DFT results

Calculations on an O atom (bonded to 2 In and 2 Zn; 2.69 Å from the defect) at an O vacancy (charge 0; the missing O was bonded to 2 In and 2 Zn; nearest metals In at 1.4 Å, Zn at 1.7 Å, In at 2.6 Å, Zn at 2.7 Å and Zn at 3.0 Å) in a-InZnO (In:Zn = 1:1) with HSE06 on r2SCAN geometries (remark: such values missed their lab check; a learned potential made the glass; it may ionize in a larger cell; the sign means little, as η is near 1) yield an oxygen-17 quadrupolar coupling C_Q of 3.01 MHz.

With HSE06 on r2SCAN geometries, we obtain for an O atom (bonded to 1 Ga and 3 Zn; 3.12 Å from the defect) at an O vacancy (charge 0; the missing O was bonded to 1 In, 1 Ga and 2 Zn; nearest metals Zn at 1.6 Å, Zn at 1.7 Å, In at 2.2 Å, Ga at 2.4 Å and Zn at 2.8 Å) in amorphous In-Ga-Zn oxide (In:Ga:Zn = 1:3:6) (remark: such values missed their lab check; a learned potential made the glass) an oxygen-17 quadrupolar coupling C_Q of -3.35 MHz.

With LAK on r2SCAN geometries, we obtain for an O atom (bonded to 1 In and 3 Ga at 1.89 to 2.43 Å) in a-InGaO (In:Ga = 1:1) (pristine, quenched model 5) (remark: such values missed their lab check; a learned potential made the glass) an oxygen-17 quadrupolar coupling C_Q of -2.50 MHz.

With HSE06 on r2SCAN geometries, we obtain for an O atom (bonded to 3 Ga; 3.67 Å from the defect) at an O vacancy (charge +2; the missing O was bonded to 3 Ga; nearest metals Ga at 1.7 Å, Ga at 1.9 Å, Ga at 2.5 Å, Ga at 3.3 Å and Zn at 3.3 Å) in amorphous Ga-Zn oxide (Ga:Zn = 2:1) (remark: such values missed their lab check; a learned potential made the glass; includes a lasting rearrangement of the glass) an oxygen-17 quadrupolar coupling C_Q of 3.94 MHz.

Calculations on an O atom (bonded to 2 Ga and 1 Zn at 1.83 to 1.95 Å) (the higher in coupling of 2 such) in amorphous Ga-Zn oxide (Ga:Zn = 1:1) (defect-free, quenched sample 3) with LAK on r2SCAN geometries (remark: such values missed their lab check; a learned potential made the glass) yield an oxygen-17 quadrupolar coupling C_Q of 4.69 MHz.

Calculations on an O atom (bonded to 4 Zn; 3.84 Å from the defect) at interstitial H (charge +1; as a hydroxyl; nearest metals Zn at 2.3 Å, Zn at 2.5 Å, Zn at 2.5 Å, Zn at 2.6 Å and Zn at 2.7 Å) in a-GaZnO (Ga:Zn = 1:5) with DFT (r2SCAN) (remark: such values missed their lab check; a learned potential made the glass) yield an oxygen-17 quadrupolar coupling C_Q of -1.91 MHz and an electric field gradient asymmetry parameter of 0.70.

With HSE06 on r2SCAN geometries, we obtain for an O atom (of a hydroxyl; neighbours Ga at 1.90 Å (which has 4 O), In at 2.24 Å (6 O), In at 2.57 Å (4 O); H at 0.989 Å; 0.99 Å from the defect) at interstitial H (charge -1; as a hydroxyl; nearest metals Ga at 2.4 Å, Ga at 2.8 Å, Zn at 2.8 Å, In at 2.9 Å and In at 3.1 Å) in amorphous InGaZnO_x (In/Ga/Zn molar ratio 2/3/1) (remark: such values missed their lab check; a learned potential made the glass; it may ionize in a larger cell; metals trap two of the electrons, and in HSE06 such forms are almost never as stable as charge +1; includes a lasting rearrangement of the glass) an oxygen-17 quadrupolar coupling C_Q of 5.76 MHz and an electric field gradient asymmetry parameter of 0.73.

Calculations on an O atom (bonded to 2 Ga and 1 Zn; 3.70 Å from the defect) at an O vacancy with one H 2.7 Å away (charge -1; as H on metal; the missing O was bonded to 1 In and 2 Zn; the metals nearest to the vacant site are Zn at 1.2 Å, Zn at 1.8 Å, In at 2.3 Å, Ga at 2.9 Å and Ga at 2.9 Å) in amorphous InGaZnO4 with HSE06 on r2SCAN geometries (remark: such values missed their lab check; a learned potential made the glass; metals trap two of the electrons, and in HSE06 such forms are almost never as stable as charge +1) yield an oxygen-17 quadrupolar coupling C_Q of 6.39 MHz.

Calculations on an O atom (bonded to 1 Ga and 3 Zn; 3.75 Å from the defect) at an O vacancy holding one H (charge -1; as H on metal; the missing O was bonded to 1 Ga and 3 Zn; nearest metals Ga at 1.7 Å, Zn at 1.9 Å, Zn at 2.1 Å, Zn at 2.3 Å and Ga at 3.5 Å) in a-GaZnO (Ga:Zn = 1:2) with DFT (r2SCAN) (remark: such values missed their lab check; a learned potential made the glass; metals trap two of the electrons, and in HSE06 such forms are almost never as stable as charge +1) yield an oxygen-17 quadrupolar coupling C_Q of -2.07 MHz and an electric field gradient asymmetry parameter of 0.44.

Calculations on an O atom (bonded to 1 In and 3 Zn; 3.09 Å from the defect) at an O vacancy (charge 0; the missing O was bonded to 2 In and 2 Zn; nearest metals Zn at 1.5 Å, Zn at 1.6 Å, In at 2.3 Å, In at 2.6 Å and Zn at 2.9 Å) in a-InZnO (In:Zn = 1:2) with HSE06 on r2SCAN geometries (remark: such values missed their lab check; a learned potential made the glass) yield an oxygen-17 quadrupolar coupling C_Q of 1.75 MHz.

Calculations on an O atom (neighbours Zn at 1.83 Å (which has 3 O), Zn at 1.96 Å (4 O), Zn at 2.02 Å (4 O), In at 2.40 Å (6 O); 2.82 Å from the defect) at an O vacancy (charge +2; the missing O was bonded to 1 Ga and 3 Zn; nearest metals Zn at 2.2 Å, Ga at 2.2 Å, Zn at 2.2 Å, Zn at 2.6 Å and Ga at 3.2 Å) in amorphous InGaZnO_x (In/Ga/Zn molar ratio 2/1/3) with DFT (r2SCAN) (remark: such values missed their lab check; a learned potential made the glass; includes a lasting rearrangement of the glass) yield an oxygen-17 quadrupolar coupling C_Q of 1.78 MHz and an electric field gradient asymmetry parameter of 0.16.

Calculations on an O atom (bonded to 3 In; 2.75 Å from the defect) at an O vacancy with one H 3.3 Å away (charge -1; as H on metal; the missing O was bonded to 3 In; the metals nearest to the vacant site are In at 1.4 Å, In at 1.9 Å, In at 2.3 Å, In at 3.1 Å and In at 3.8 Å) in In2O3 (amorphous) with DFT (r2SCAN) (remark: such values missed their lab check; a learned potential made the glass; metals trap two of the electrons, and in HSE06 such forms are almost never as stable as charge +1) yield an oxygen-17 quadrupolar coupling C_Q of 4.27 MHz and an electric field gradient asymmetry parameter of 0.37.

With r2SCAN with semicore states, we obtain for an O atom (bonded to 2 In and 1 Zn at 1.97 to 2.04 Å) in a-InZnO (In:Zn = 2:1) (pristine, quenched model 3) (remark: such values missed their lab check; a learned potential made the glass) an oxygen-17 quadrupolar coupling C_Q of -2.57 MHz.

With HSE06 on r2SCAN geometries, we obtain for an O atom (bonded to 3 Ga; 2.76 Å from the defect) at an O vacancy holding two H (charge 0; as two H on metals; the missing O was bonded to 3 Ga; nearest metals Ga at 1.9 Å, Ga at 2.2 Å, Ga at 2.6 Å, Ga at 2.7 Å and Ga at 2.9 Å) in amorphous Ga2O3 (remark: such values missed their lab check; a learned potential made the glass) an oxygen-17 quadrupolar coupling C_Q of 5.59 MHz.

Calculations on an O atom (bonded to 2 In and 1 Ga; 3.83 Å from the defect) at interstitial H (charge +1; as a hydroxyl; nearest metals Ga at 2.4 Å, Zn at 2.4 Å, Ga at 2.9 Å, Zn at 3.0 Å and In at 3.3 Å) in amorphous In-Ga-Zn oxide (In:Ga:Zn = 2:1:2) with HSE06 on r2SCAN geometries (remark: such values missed their lab check; a learned potential made the glass) yield an oxygen-17 quadrupolar coupling C_Q of 6.07 MHz.

Calculations on an O atom (bonded to 3 In and 1 Ga; 3.26 Å from the defect) at an O vacancy (charge 0; the missing O was bonded to 4 In; nearest metals In at 1.8 Å, In at 2.0 Å, In at 2.4 Å, In at 2.6 Å and In at 3.3 Å) in amorphous In-Ga oxide (In:Ga = 3:1) with HSE06 on r2SCAN geometries (remark: such values missed their lab check; a learned potential made the glass; it may ionize in a larger cell) yield an oxygen-17 quadrupolar coupling C_Q of 1.39 MHz.

Calculations on an O atom (bonded to 1 In and 2 Ga; 2.79 Å from the defect) at interstitial H (charge -1; as a hydroxyl; nearest metals Ga at 2.3 Å, Ga at 2.4 Å, Ga at 2.6 Å, Ga at 3.0 Å and In at 3.3 Å) in a-InGaO (In:Ga = 1:2) with DFT (r2SCAN) (remark: such values missed their lab check; a learned potential made the glass; metals trap two of the electrons, and in HSE06 such forms are almost never as stable as charge +1) yield an oxygen-17 quadrupolar coupling C_Q of 4.47 MHz and an electric field gradient asymmetry parameter of 0.69.

With DFT (r2SCAN), we obtain for an O atom (bonded to 2 In, 1 Ga and 1 Zn; 3.49 Å from the defect) at interstitial H (charge -1; as a hydroxyl; nearest metals In at 2.5 Å, Zn at 2.6 Å, In at 2.7 Å, In at 2.7 Å and Zn at 2.8 Å) in amorphous InGaZnO_x (In/Ga/Zn molar ratio 1/2/1) (remark: such values missed their lab check; a learned potential made the glass; it may ionize in a larger cell; metals trap two of the electrons, and in HSE06 such forms are almost never as stable as charge +1; includes a lasting rearrangement of the glass; the sign means little, as η is near 1) an oxygen-17 quadrupolar coupling C_Q of 2.62 MHz and an electric field gradient asymmetry parameter of 0.99.

With HSE06 on r2SCAN geometries, we obtain for an O atom (bonded to 4 Zn; 3.53 Å from the defect) at an O vacancy (charge +2; the missing O was bonded to 4 Zn; nearest metals Zn at 1.9 Å, Zn at 2.0 Å, Zn at 2.2 Å, Zn at 2.5 Å and Zn at 3.4 Å) in amorphous In-Ga-Zn oxide (In:Ga:Zn = 1:1:4) (remark: such values missed their lab check; a learned potential made the glass; includes a lasting rearrangement of the glass) an oxygen-17 quadrupolar coupling C_Q of 2.67 MHz.

Calculations on an O atom (bonded to 4 Zn at 1.92 to 2.19 Å) in a-InZnO (In:Zn = 1:3) (pristine, quenched model 6) with LAK on r2SCAN geometries (remark: such values missed their lab check; a learned potential made the glass) yield an oxygen-17 quadrupolar coupling C_Q of 3.27 MHz.

With DFT (r2SCAN), we obtain for an O atom (bonded to 3 Ga; 2.53 Å from the defect) at an O vacancy holding two H (charge 0; as two H on metals; the missing O was bonded to 3 Ga; nearest metals Ga at 1.9 Å, Ga at 1.9 Å, Ga at 2.1 Å, Ga at 3.1 Å and Ga at 3.6 Å) in amorphous In-Ga oxide (In:Ga = 1:5) (remark: such values missed their lab check; a learned potential made the glass) an oxygen-17 quadrupolar coupling C_Q of 5.13 MHz and an electric field gradient asymmetry parameter of 0.78.

With LAK on r2SCAN geometries, we obtain for an O atom (bonded to 3 In at 2.10 to 2.13 Å) in a-InZnO (In:Zn = 5:1) (pristine, quenched model 6) (remark: such values missed their lab check; a learned potential made the glass) an oxygen-17 quadrupolar coupling C_Q of 4.01 MHz.

Calculations on an O atom (bonded to 3 In and 1 Ga at 2.04 to 2.25 Å) in a-InGaO (In:Ga = 2:1) (pristine, quenched model 3) with LAK on r2SCAN geometries (remark: such values missed their lab check; a learned potential made the glass; the sign means little, as η is near 1) yield an oxygen-17 quadrupolar coupling C_Q of 1.92 MHz.

Calculations on an O atom (bonded to 4 Zn; 2.93 Å from the defect) at interstitial H (charge -1; as a hydroxyl; nearest metals Zn at 2.3 Å, Zn at 2.3 Å, Zn at 2.6 Å, In at 2.6 Å and In at 2.6 Å) in a-InZnO (In:Zn = 1:5) with LAK on r2SCAN geometries (remark: such values missed their lab check; a learned potential made the glass; metals trap two of the electrons, and in HSE06 such forms are almost never as stable as charge +1; the sign means little, as η is near 1) yield an oxygen-17 quadrupolar coupling C_Q of -1.89 MHz.

Calculations on an O atom (bonded to 2 In and 1 Ga; 1.58 Å from the defect) at interstitial H (charge -1; as a hydroxyl; nearest metals Ga at 2.5 Å, Ga at 2.5 Å, In at 2.6 Å, In at 2.7 Å and In at 2.8 Å) in amorphous InGaZnO_x (In/Ga/Zn molar ratio 4/1/1) with LAK on r2SCAN geometries (remark: such values missed their lab check; a learned potential made the glass; the structure isn't a minimum in HSE06; metals trap two of the electrons, and in HSE06 such forms are almost never as stable as charge +1) yield an oxygen-17 quadrupolar coupling C_Q of -3.62 MHz.

With DFT (r2SCAN), we obtain for an O atom (bonded to 2 In and 1 Ga; 2.79 Å from the defect) at an O vacancy holding one H (charge -1; as H on metal; the missing O was bonded to 2 In and 1 Ga; nearest metals Ga at 1.9 Å, In at 2.3 Å, In at 2.3 Å, In at 3.3 Å and In at 3.5 Å) in amorphous In-Ga-Zn oxide (In:Ga:Zn = 3:2:1) (remark: such values missed their lab check; a learned potential made the glass; it may ionize in a larger cell; metals trap two of the electrons, and in HSE06 such forms are almost never as stable as charge +1) an oxygen-17 quadrupolar coupling C_Q of 4.69 MHz and an electric field gradient asymmetry parameter of 0.21.

With HSE06 on r2SCAN geometries, we obtain for an O atom (bonded to 2 Ga and 1 Zn; 3.57 Å from the defect) at interstitial H (charge -1; as H on metal; nearest metals Ga at 1.7 Å, Zn at 1.7 Å, Ga at 3.0 Å, Ga at 3.1 Å and Ga at 3.2 Å) in amorphous Ga-Zn oxide (Ga:Zn = 5:1) (remark: such values missed their lab check; a learned potential made the glass; usually not the lowest form at this charge; includes a lasting rearrangement of the glass) an oxygen-17 quadrupolar coupling C_Q of 4.55 MHz.

With DFT (r2SCAN), we obtain for an O atom (bonded to 2 In and 1 Zn; 3.28 Å from the defect) at an O vacancy holding one H (charge +1; as H on metal; the missing O was bonded to 2 In and 2 Zn; nearest metals Zn at 1.9 Å, Zn at 1.9 Å, In at 2.1 Å, In at 2.5 Å and Zn at 3.7 Å) in amorphous InGaZnO_x (In/Ga/Zn molar ratio 3/1/1) (remark: such values missed their lab check; a learned potential made the glass) an oxygen-17 quadrupolar coupling C_Q of 3.54 MHz and an electric field gradient asymmetry parameter of 0.38.

Calculations on an O atom (bonded to 2 In and 2 Zn; 2.74 Å from the defect) at an O vacancy with one H 3.1 Å away (charge -1; as H on metal; the missing O was bonded to 1 In, 1 Ga and 2 Zn; the metals nearest to the vacant site are In at 1.7 Å, In at 2.1 Å, Zn at 2.2 Å, Ga at 2.7 Å and Zn at 3.2 Å) in amorphous InGaZnO_x (In/Ga/Zn molar ratio 1/1/2) with HSE06 on r2SCAN geometries (remark: such values missed their lab check; a learned potential made the glass; metals trap two of the electrons, and in HSE06 such forms are almost never as stable as charge +1; includes a lasting rearrangement of the glass) yield an oxygen-17 quadrupolar coupling C_Q of -2.88 MHz.